Calculations on the Pd solute–vacancy exchange jump into a neighboring Ag site of Ag (Fm-3m) (hop length 2.9 Å, hop vector (0, 0.5, 0.5) in units of the lattice vectors a, b, c) with RPBE (remark: not checked against measurements) yield a migration energy Em of 0.79 eV.

Calculations on the jump of one solute W atom into a neighboring Cu vacancy in Cu (Fm-3m) (2.53 Å jump with fractional vector 0, 0.5, 0.5) with GGA-PBEsol (remark: not checked against measurements) yield a migration energy Em of 0.85 eV.